mono-H-terminated Si(100)-(2×1) (one H bonded to each dimer atom) following adsorption of 5.1 HCl per nm², removal of one surface atom as SiCl2(g), lateral cell area of 1.18 nm²; r2SCAN+rVV10 (remark: not checked against measurements; a rebuilt layer, which a real surface needn't reach; an upper bound); energy cost of removal at the easiest site found, with any ligands abstracted from the surface 1.97 eV